DFT results

PtPdCuSn (No. 119), Ag incorporated on the Pt sublattice (Ag_Pt), site fraction 1/8 by r2SCAN+rVV10 → near-Fermi-level density of states (DOS, window half-width ≈ 0.4 eV) 0.386 states/eV per atom
HfFe5 (F-43m), neutral Hf-on-Fe antisite (16-fold site), 24-atom cell by hybrid DFT (HSE06) → near-Fermi-level density of states (DOS, window half-width ≈ 0.4 eV) 0.231 states/eV per atom, spin polarisation of the electronic states near the Fermi level 26.28 %, M_tot per cell 44.47 μ_B, maximum site-projected spin moment 3.166 μ_B